First-principles data

compound; system; functional; remark; result
BH3 on N(CH3)2/Mo(110) at a precoverage of 4.5 N(CH3)2/nm²; surface cell area 1.12 nm²; r2SCAN+rVV10//rev-vdW-DF2; "the same calculation in rev-vdW-DF2 missed its lab check on clean surfaces; the layer rearranges into a higher form than its reference, and a lower one may exist"; "adsorption energy (negative if bound) -2.53 eV; change in adsorption energy from the clean surface (positive if weaker) 0.65 eV"
adsorbed SiCl4 on NiSi(111) (mixed Ni/Si termination, PF3 precoverage 2.6 nm⁻²); surface cell area 1.16 nm²; optB88-vdW//rev-vdW-DF2; the same calculation in rev-vdW-DF2 missed its lab check on clean surfaces; "adsorption energy (negative if bound) -0.55 eV; change in adsorption energy from the clean surface (positive if weaker) -0.03 eV"
Rh(hfac)(CO)2 adsorbed on Rh(211) precovered with 11.2 B per nm²; 1.78 nm² cell, hfac: hexafluoroacetylacetonate; RPBE//rev-vdW-DF2; the same calculation in rev-vdW-DF2 missed its lab check on clean surfaces; adsorption energy (negative if bound) -0.55 eV
substrate-free MoS2 monolayer with sulfur vacancies on 1/16 of its top-face S sites and adsorbed N2H4; not dissociated, surface concentration 0.72E14 cm-2; ωB97M-V//r2SCAN+rVV10; not checked against measurements; adsorption energy (negative if bound) -0.42 eV
IrCl(CO)3 adsorbed on Si-terminated IrSi(011) (axes b < a < c) precovered with 7.6 CH3 per nm²; surface cell area 1.57 nm²; rev-vdW-DF2; "this method missed its lab check on clean surfaces; an adsorbed state may be short-lived"; adsorption energy (negative if bound) -0.48 eV
N2O adsorbed on chlorinated monoclinic HfO2(-111), with 2.3 terminal Cl and 6.9 bridging Cl per nm²; coverage 0.76 per nm², intact; rev-vdW-DF2//r2SCAN+rVV10; not checked against measurements; adsorption energy (negative if bound) -0.19 eV
chd adsorbed on Ir(111) precovered with 1.9 hfac per nm²; 1.61 nm² cell, chd: 1,3-cyclohexadiene, hfac: hexafluoroacetylacetonate; optB88-vdW//rev-vdW-DF2; the same calculation in rev-vdW-DF2 missed its lab check on clean surfaces; adsorption energy (negative if bound) -2.49 eV
Ni(iPr-amd)2 adsorbed on Al/Ni-terminated NiAl(110) precovered with 21.9 Ni per nm²; 1.64 nm² cell, iPr-amd: N,N'-diisopropylacetamidinate; RPBE//rev-vdW-DF2; "the same calculation in rev-vdW-DF2 missed its lab check on clean surfaces; may include the slab's own magnetism"; adsorption energy (negative if bound) -1.13 eV
NF3 adsorbed on bare rutile SnO2(110); coverage 0.78 per nm², intact; rev-vdW-DF2//r2SCAN+rVV10; "not checked against measurements; depends on the slab's thickness; at best metastable, as a reacted form is lower in r2SCAN+rVV10"; adsorption energy (negative if bound) -0.36 eV
SiH3(NMe2) adsorbed on hydroxylated monoclinic ZrO2(-111), with 2.3 terminal OH, 2.3 bridging OH and 2.3 H2O per nm²; not dissociated, surface concentration 0.75E14 cm-2; HSE06-D3//r2SCAN+rVV10; not checked against measurements; adsorption energy (negative if bound) -1.22 eV
CH3CH2I* on p-cymene-precovered Ru(0001) (0.6 cymene/nm²); 1.59 nm² cell, cymene: p-cymene; RPBE//rev-vdW-DF2; the same calculation in rev-vdW-DF2 missed its lab check on clean surfaces; adsorption energy (negative if bound) -0.28 eV
H2 bound to hydroxylated bixbyite-phase Y2O3(111), areal density of bridging OH 3.1/nm²; not dissociated, surface concentration 0.52E14 cm-2; ωB97M-V//r2SCAN+rVV10; not checked against measurements; adsorption energy (negative if bound) -0.14 eV
cyclo[C(CH3)(SiCl3)CHCHCHCH] adsorbed on Si-terminated HfSi(210) (axes b < c < a); -; RPBE//rev-vdW-DF2; the same calculation in rev-vdW-DF2 missed its lab check; "adsorption energy (negative if bound) 0.38 eV; formation energy (against CH4(g), SiH4(g), HCl(g) and H2(g)) 5.75 eV"
SiCl4* on Si-terminated PtSi(011) (b < a < c) at a preadsorbed Pt coverage of 17.7 nm⁻²; surface cell area 1.58 nm²; rev-vdW-DF2; this method missed its lab check on clean surfaces; adsorption energy (negative if bound) -0.62 eV
CuCl(ads) on θ-CuAl2(001) (Al-term., 6.2 C2H5/nm² preadsorbed); surface cell area 1.46 nm²; rev-vdW-DF2; "this method missed its lab check on clean surfaces; the surface itself rearranges; the layer has a lower arrangement that the search missed"; adsorption energy (negative if bound) -2.57 eV
O3 on β-Si3N4(0001) with 6.0 Si-H and 6.0 NH per nm²; not dissociated, surface concentration 0.67E14 cm-2; rev-vdW-DF2//r2SCAN+rVV10; "not checked against measurements; the gap nearly closes, so it's sensitive to the cell and method; at best metastable, as a reacted form is lower in r2SCAN+rVV10"; adsorption energy (negative if bound) -0.54 eV
HNMe2 adsorbed on GaN(0001), with H on three in four of the top Ga atoms; not dissociated, surface concentration 0.95E14 cm-2; HSE06-D3//r2SCAN+rVV10; "not checked against measurements; the slab has an unscreened polarization field; a bond of the surface opens"; adsorption energy (negative if bound) -1.87 eV
Si2H6 adsorbed on Cl-precovered (9.9 nm⁻²) Si-terminated CoSi2(111); surface cell area 1.12 nm²; rev-vdW-DF2; "this method missed its lab check on clean surfaces; the surface itself rearranges; the layer has a lower arrangement that the search missed; may include a further rebuilding of the surface"; "adsorption energy (negative if bound) -0.27 eV; change in adsorption energy from the clean surface (positive if weaker) 0.07 eV"
RuCp2 adsorbed on bare W(110); coverage 0.88 per nm², intact; r2SCAN+rVV10; "this method missed its lab check; partly dissociated, with a bond stretched by over 18%"; adsorption energy (negative if bound) -4.14 eV
SiH2Cl2 on chlorinated α-Al2O3(0001) whose surface carries 5.1 terminal Cl and 5.1 bridging OH groups per square nanometre; not dissociated, surface concentration 0.73E14 cm-2; RPBE-D3//r2SCAN+rVV10; not checked against measurements; adsorption energy (negative if bound) -0.20 eV
SiH2Cl2 on the hydrogen-terminated diamond (111) surface (one H per top-layer C atom); not dissociated, surface concentration 1.14E14 cm-2; r2SCAN+rVV10; not checked against measurements; adsorption energy (negative if bound) -0.29 eV
RhCl(CO)2 adsorbed on the Si-terminated (011) surface of MnP-type RhSi (axes b < a < c) with 7.6 Cl per nm² adsorbed beforehand; surface cell area 1.58 nm²; rev-vdW-DF2; "this method missed its lab check on clean surfaces; the layer rearranges into a higher form than its reference, and a lower one may exist; an adsorbed state may be short-lived"; adsorption energy (negative if bound) -2.09 eV
CoCp2 adsorbed on Ge(100)-(2×1), with one Cl on each dimer atom; not dissociated, surface concentration 0.78E14 cm-2; rev-vdW-DF2//r2SCAN+rVV10; "not checked against measurements; the gap nearly closes, so it's sensitive to the cell and method"; adsorption energy (negative if bound) -1.25 eV
single Cl atom on CoSi(100) (Co/Si termination) with 4.3 preadsorbed PF3 per nm²; surface cell area 1.17 nm²; optB88-vdW//rev-vdW-DF2; the same calculation in rev-vdW-DF2 missed its lab check on clean surfaces; "adsorption energy (negative if bound) -3.41 eV; change in adsorption energy from the clean surface (positive if weaker) 0.00 eV"